First-principles data

C₄H₁₀ClNO₃ (No. 4); r²SCAN+rVV10; electric field gradient Vzz at N: 2.62 ×10²¹ V/m²; asymmetry parameter η of the N EFG tensor: 0.10; size of the N NMR quadrupolar coupling CQ: 1.29 MHz; highest zero-field quadrupole resonance frequency of the N nuclei: 1.00 MHz; electric field gradient Vzz at Cl: 1.12 ×10²¹ V/m²; asymmetry parameter η of the Cl EFG tensor: 0.30
Sn₂SeS₃ (No. 8); r²SCAN+rVV10; average atomic basin volume of tin from Bader analysis: 15.0 Å³; average atomic basin volume of selenium from Bader analysis: 30.1 Å³; average atomic basin volume of sulfur from Bader analysis: 27.9 Å³
Hf₂In₃ (No. 43); r2SCAN; plasma energy: 3.21 eV; root-mean-square Fermi velocity: 4.57 ×10⁵ m/s; figure of merit ρ0λ: 23.4 ×10⁻¹⁶ Ω m²; minimum unscreened plasma frequency: 2.76 eV; maximum plasma frequency: 3.84 eV; ρλ product along the best axis: 17.3 ×10⁻¹⁶ Ω m²
α-ThC2 (C2/c); r2SCAN; volume-normalized absorption cross section of a small nanosphere in water (400–700 nm): 47 μm²/μm³; volume-normalized absorption cross section of a small nanosphere in water (700–1350 nm): 4.6 μm²/μm³